Simulation summary

crystal; symmetry; case; theory; remark; result
the aqueous cleavage of the Si-N bond of Si(NH2)3-NHSi(NH2)3 (a cluster model of silicon nitride) by HF2⁻; -; 3 further explicit waters, etchant at 1 mol/L, associative path; r2SCAN-D4/SMD//B3LYP-D4; "this method missed its lab check; probably overstates the barrier, as another protonated group would leave first; ωB97M-V's Si-N barriers are far below those from measured etch rates"; "Gibbs energy barrier at 25 °C (largest rise from the reactants or any minimum reached first) 47.9 kJ/mol; log10 of the Eyring rate per bond in s⁻¹ (25 °C, 1 mol/L of etchant) 4.4"
perovskite PdLaO3; -; r2SCAN structure, axes c < a < b; PBEsol + Boltzmann transport with a constant relaxation time; "the same calculation in r2SCAN missed its lab check on Hall coefficients for a constant mean free path; the mean Hall coefficient's sign depends on the scattering that is assumed; so anisotropic that a polycrystal's value can lie far from the mean"; "ordinary weak-field Hall coefficient at 295 K (negative if electron-like) (field along a) 0.007 ×10⁻¹⁰ m³/C; ordinary weak-field Hall coefficient at 295 K (negative if electron-like) (field along b) 2.50 ×10⁻¹⁰ m³/C; ordinary weak-field Hall coefficient at 295 K (negative if electron-like) (field along c) 0.799 ×10⁻¹⁰ m³/C; ordinary weak-field Hall coefficient at 295 K (negative if electron-like) (averaged over directions) 1.10 ×10⁻¹⁰ m³/C"
magnesium oxide (MgO); -; Sc_Mg, charge +1, no free-carrier scattering; HSE06 (partly with r2SCAN force constants) + T-matrix and Boltzmann transport; "the same calculation in r2SCAN missed its lab check on dopants that give free carriers; the defect's scattering is probably a little low"; "lattice thermal conductivity at 300 K (1e17 defects/cm³) 54.9 W/(m K); lattice thermal conductivity at 300 K (1e18 defects/cm³) 54.8 W/(m K); lattice thermal conductivity at 300 K (1e19 defects/cm³) 54.2 W/(m K); lattice thermal conductivity at 300 K (1e20 defects/cm³) 49.4 W/(m K); lattice thermal conductivity at 300 K (1e21 defects/cm³) 33.7 W/(m K)"
3C-SiC; F-43m; H on C's site, charge +1, H relaxed off the site, like an interstitial beside a vacancy, no free-carrier scattering, 1e20 defects/cm³, 300 K, relaxation-time approximation; HSE06 (partly with r2SCAN force constants) + T-matrix and Boltzmann transport; "the same calculation in r2SCAN missed its lab check on dopants that give free carriers; the defect's scattering is probably a little low; may not be converged in the phonon mesh; from a small supercell, whose images affect the defect strongly"; "phonon frequency (below which 50% of the heat is carried) 2.0 THz; phonon mean free path (below which 50% of the heat is carried) 2500 nm"
clean 2×1-reconstructed Si(001) surface; -; "band of the symmetric Si-Cl stretch of Cl bonded to Si (mixed with the motion of the slab's own bonds; Si-Si stretch of Si bonded to two Cl and two Si; one mode per cell) at the reacting site after the step SiCl2(g) → SiCl2* (at the two atoms of one dimer (bare Si and bare Si)), 2.4 nm² cell"; rev-vdW-DF2; "not checked against measurements; the product may have lower forms; less sure, as it couples to atoms that were held"; infrared intensity (per cell, field normal to the surface) 14 km/mol
GeSi3; P-4m2; N_Ge, an ordered alloy, with the pure elements as reservoirs; r2SCAN with HSE06 band edges; not checked against measurements; "formation energy with Fermi level in mid gap 1.50 eV; most stable charge with Fermi level in mid gap 0.00 e"
a free-standing (011) film of 8 cation layers cut from polar orthorhombic (Pca21) HfO2; -; polar axis c, with 1 × (O²⁻ added on the positive face and O²⁻ taken off on the negative face) per 37 Å² cell; HSE06 on r2SCAN+rVV10 geometries; not checked against measurements; energy of the crystal that it was cut from relative to the bulk monoclinic (P21/c) phase 72.4 meV per cation
the gas-phase dissociation Sr(allyl)2 → Sr(allyl) + allyl; -; -; B2GP-PLYP-D3(BJ)//ωB97X-D3(BJ); not checked against measurements; bond dissociation energy at 0 K 2.43 eV